r2SCAN+U run on BiMn2O2(PO4) [Pnma] finished: bulk modulus = 93 GPa
r2SCAN run on ScHfSbO6 [P312] finished: bulk modulus = 173 GPa
r2SCAN run on Pd2NbAl [P4/mmm] finished: bulk modulus = 191 GPa
r2SCAN+rVV10 run on TiTaMo [C2/m] finished: bulk modulus = 193 GPa